DFT results

Compound  Space group  System  Method  Result
HfNb3O6  R-3  La substituting for Hf, 1 in 4  r2SCAN+D3(BJ)-ATM  total spin moment per cell 1 Bohr magnetons; maximum spin magnetic moment on a single atom 0.120 Bohr magnetons
rhombohedral Ti5Al2N3  R-3m  neutral Ti self-interstitial, 40 atoms per supercell  LDA  density of states within about 0.4 eV of the Fermi energy 0.507 states/eV per atom
La3Ni8Au  Cm  neutral La vacancy (next to 3 Au, 1 La and 12 Ni), 36-atom cell  r²SCAN  average outward displacement of the defect's nearest neighbors -0.186 angstrom; maximum atomic displacement in the host lattice 2.695 angstrom
ε-Ti2N(001) surface  P42/mnm  film 4.5 angstroms in thickness  BLYP  density of states within about 0.2 eV of the Fermi energy 0.980 states/eV per atom